{"compound": "CH3N(ads) → CH2N(ads) + H(ads) on Si-terminated IrSi(011) (axes b < a < c)", "method": "optB88-vdW//rev-vdW-DF2", "remark": "not checked against measurements", "ΔE of reaction with adsorbates at infinite separation [eV]": -0.07}
{"compound": "the reaction SiI3* → SiI2* + I* on Si-terminated NbSi2(10-12)", "method": "optB88-vdW//rev-vdW-DF2", "remark": "not checked against measurements; the surface itself rearranges", "ΔE of reaction with adsorbates at infinite separation [eV]": -0.49}
{"compound": "bare ruthenium(0001)", "system": "reaction Si(nBu)(OH)3 → Si(nBu)(OH)2* + OH* (Si(nBu)(OH)3 = butyltrihydroxysilane), supercell area of 1.01 nm²", "method": "r2SCAN+rVV10", "remark": "not checked against measurements", "E(adsorbed products) − E(separated reactants) [eV]": -1.98}
{"compound": "fluorine-assisted abstraction N2H4* + F* → NH2NH* + HF* on Mo(110) precovered with 7.1 F per nm²", "system": "A = 1.12 nm²", "method": "r2SCAN+rVV10//rev-vdW-DF2", "remark": "not checked against measurements; the layer rearranges into a higher form than its reference, and a lower one may exist; an adsorbed state may be short-lived", "ΔE of reaction with adsorbates at infinite separation [eV]": 0.52}
{"compound": "SiCl3CH2CHCH2* → CH2CHCH2* + SiCl3* reaction on nickel-terminated δ-Ni2Si(100) (axes b < a < c)", "method": "optB88-vdW//rev-vdW-DF2", "remark": "not checked against measurements", "ΔE of reaction with adsorbates at infinite separation [eV]": -0.63}
{"compound": "the reaction CuCl* → Cu* + Cl* on Al-terminated θ-CuAl2(001) precovered with 6.8 CH3 per nm²", "system": "1.46 nm² cell", "method": "r2SCAN+rVV10//rev-vdW-DF2", "remark": "this method puts whole depositions too far uphill; the surface itself rearranges; the layer rearranges into a higher form than its reference, and a lower one may exist; an adsorbed state may be short-lived; an adsorbed atom has sunk below the surface", "ΔE of reaction with adsorbates at infinite separation [eV]": -0.60}
{"compound": "CCHCHCCCHC* dissociation into CHCHCCCHC* and C* on Ir(211)", "method": "RPBE//rev-vdW-DF2", "remark": "not checked against measurements", "ΔE of reaction with adsorbates at infinite separation [eV]": -0.21}
{"compound": "H atom transfer from adsorbed SiH3N(CH3)2 to the Si-terminated (112) surface of tetragonal MoSi2, leaving SiH2N(CH3)2*", "method": "optB88-vdW//rev-vdW-DF2", "remark": "not checked against measurements", "ΔE of reaction with adsorbates at infinite separation [eV]": -0.90}
{"compound": "the reaction NH* → H* + N* on Ni/Si-terminated NiSi(111)", "method": "rev-vdW-DF2", "remark": "not checked against measurements", "ΔE of reaction with adsorbates at infinite separation [eV]": 0.17}
{"compound": "splitting of CHNH* into CH* + NH* on the mixed aluminum/nickel-terminated NiAl(110) surface", "method": "optB88-vdW//rev-vdW-DF2", "remark": "not checked against measurements", "ΔE of reaction with adsorbates at infinite separation [eV]": -0.45}
{"compound": "reaction RhCl(CO)2* + AlH3* → AlH3Cl* + Rh(CO)2* on the Al/Rh-terminated RhAl(110) surface", "method": "RPBE//rev-vdW-DF2", "remark": "this method puts whole depositions too far uphill", "ΔE of reaction with adsorbates at infinite separation [eV]": -1.08}
{"compound": "splitting of SiFN(CH3)2* into N(CH3)2* and SiF* on the C54-TiSi2(111) surface with silicon as the outermost layer", "method": "r2SCAN+rVV10//rev-vdW-DF2", "remark": "not checked against measurements", "ΔE of reaction with adsorbates at infinite separation [eV]": 0.19}